Task: estimate the DFT-r2SCAN result for HfTaN<sub>3</sub> [Pnma].
Answer: gap slope with pressure -8.6 meV/GPa, calculated gap slope with log volume 2.34 eV, calculated least direct gap slope with log volume 2.10 eV and hydrostatic bulk modulus 273 GPa

Task: estimate the DFT-r2SCAN result for Y2AuP2O [C2/m] (remark: elastically unstable).
Answer: density 6.70 g/cm³